r2SCAN+rVV10 run on 2×1-reconstructed (100) face of silicon with one hydrogen atom chemisorbed on every dimer atom, band of the bend of CH bonded to two C and Ru (mixed with the C-C stretch of CH bonded to two C and Ru; skeletal bend at CH bonded to two C and Ru; the highest in wavenumber of 6 such; 2 modes per cell) at the reacting site after the step Si-H* + RuCp2 → Si-Ru(C5H5)* + CpH, supercell cross-section 1.2 nm² (remark: the product may have lower forms) finished: intensity-weighted centroid of the harmonic frequencies = 1431 1/cm, harmonic wavenumber after deuteration (H → D) = 1308 1/cm
PBEsol at r2SCAN's lattice run on wurtzite GaN in P6_3mc, (S_N–N_i) defect complex, charge 0, Cs symmetry, local vibrational mode: the highest of 4, shared by the defect's N and S finished: vibrational frequency in the harmonic approximation = 917 1/cm
r2SCAN+rVV10 run on SiO2(101) (α-cristobalite, 4.9 single silanols/nm²), band of the twist of CH2 bonded to C and Si (mixed with the rock of CH3 bonded to C; the higher in wavenumber of 2 such; one mode per cell) at the reacting site after the step O-H* + Si(nPr)Cl3 → O-Si(nPr)Cl2* + HCl, supercell cross-section 1.6 nm² (remark: such values missed their lab check in r2SCAN+rVV10; the product may have lower forms) finished: vibrational frequency in the harmonic approximation = 1233 1/cm, harmonic wavenumber after deuteration (H → D) = 1002 1/cm
rev-vdW-DF2 run on β-Si3N4(0001) with surface densities of 6.0 nm⁻² for NH2 and 6.0 nm⁻² for NH, band of the C-H stretch of CH3 bonded to N (the lower in wavenumber of 2 such; 2 modes per cell) at the reacting site after the step N-H* + SiMe2(NMe2)2 → N-SiMe2(NMe2)* + HNMe2, supercell cross-section 1.5 nm² (remark: such values missed their lab check in r2SCAN+rVV10; the product may have lower forms) finished: intensity-weighted centroid of the harmonic frequencies = 2842 1/cm
rev-vdW-DF2 run on a-Al2O3 terminated by OH at an areal density of 7.2 nm⁻², band of the bend of OH bonded to two Al (the 4th highest in wavenumber of 6 such; one mode per cell), supercell cross-section 1.1 nm² (remark: such values missed their lab check in r2SCAN+rVV10; one small patch, and a learned potential made the glass) finished: vibrational frequency in the harmonic approximation = 941 1/cm
ωB97X-D3(BJ) run on gaseous SFBr⁺, doublet, cation of: bromofluorosulfur finished: harmonic vibrational frequency of mode 1 of 3 (ascending order) = 275 1/cm, harmonic vibrational frequency of mode 2 of 3 (ascending order) = 542 1/cm, harmonic vibrational frequency of mode 3 of 3 (ascending order) = 938 1/cm
HSE06 at r2SCAN's lattice run on monoclinic HfO2 in P2_1/c, (F_O–H_i) defect complex, charge 0, at a 3-fold site of O, C1 symmetry, local vibrational mode: the 3rd highest of 3 finished: vibrational frequency in the harmonic approximation = 1002 1/cm
DFT-r2SCAN run on zinc-blende GaAs in F-43m, Be on Ga's site next to interstitial H, charge 0, C3v symmetry, local vibrational mode: the 4th highest of 4 finished: vibrational frequency in the harmonic approximation = 328 1/cm
PBEsol at r2SCAN's lattice run on rutile GeO2 in P42/mnm, Ga on Ge's site next to interstitial H, charge 0, C1 symmetry, local vibrational mode: the 2nd highest of 3, a bend or wag of H across its bond to O finished: vibrational frequency in the harmonic approximation = 1246 1/cm
ωB97X-D3(BJ) run on gaseous AsI3, name: arsenic triiodide finished: harmonic vibrational frequency of mode 1 of 6 (ascending order) = 71 1/cm, harmonic vibrational frequency of mode 2 of 6 (ascending order) = 71 1/cm, harmonic vibrational frequency of mode 3 of 6 (ascending order) = 98 1/cm, harmonic vibrational frequency of mode 4 of 6 (ascending order) = 255 1/cm, harmonic vibrational frequency of mode 5 of 6 (ascending order) = 265 1/cm, harmonic vibrational frequency of mode 6 of 6 (ascending order) = 265 1/cm
r2SCAN+rVV10 run on bixbyite In2O3(111) hydroxylated to 3.4 bridging OH groups per nm², band of the bend of OH bonded to two In (one mode per cell) at the reacting site before the step O-H* + SiMe3(NMe2) → O-SiMe3* + HNMe2, supercell cross-section 1.8 nm² (remark: such values missed their lab check in r2SCAN+rVV10) finished: vibrational frequency in the harmonic approximation = 756 1/cm, harmonic wavenumber after deuteration (H → D) = 566 1/cm
HSE06 at r2SCAN's lattice run on tetragonal HfSiO4 in I4_1/amd, (Y_Hf–H_i) defect complex, charge 0, C1 symmetry, local vibrational mode: the 2nd highest of 4, a bend or wag of H across its bond to O finished: vibrational frequency in the harmonic approximation = 1187 1/cm
HSE06 at r2SCAN's lattice run on wurtzite ZnO in P63mc, Cu on Zn's site next to F on O's site, charge +1, Cs symmetry, local vibrational mode: the 2nd highest of 2, in a phonon gap (remark: its lab check passed, but had no case like this) finished: vibrational frequency in the harmonic approximation = 282 1/cm
DFT-PBEsol run on clean Ru(0001), band of the torsion of CH3 bonded to N (the lower in wavenumber of 2 such; 4 modes per cell) at the reacting site after the step Hf(NMe2)4 → Hf(NMe2)3* + NMe2*, supercell cross-section 1.0 nm² (remark: such values missed their lab check in r2SCAN+rVV10; the product may have lower forms) finished: intensity-weighted centroid of the harmonic frequencies = 338 1/cm
r2SCAN+rVV10 run on a-InGaZnO4 terminated by OH at an areal density of 6.9 nm⁻², band of the bend of OH bonded to two Zn (the highest in wavenumber of 3 such; one mode per cell), supercell cross-section 1.2 nm² (remark: such values missed their lab check in r2SCAN+rVV10; one small patch, and a learned potential made the glass) finished: vibrational frequency in the harmonic approximation = 770 1/cm, harmonic wavenumber after deuteration (H → D) = 568 1/cm
DFT-PBEsol run on H/Si0.5Ge0.5(100)-(2×1) with two H per dimer (one on each atom), band of the Si-H stretch of SiH bonded to two Ge and Si (one mode per cell) at the reacting site before the step Si-H* + MoO2Cl2 → Si-MoO2Cl* + HCl, supercell cross-section 1.2 nm² (remark: one random arrangement of the alloy) finished: vibrational frequency in the harmonic approximation = 2093 1/cm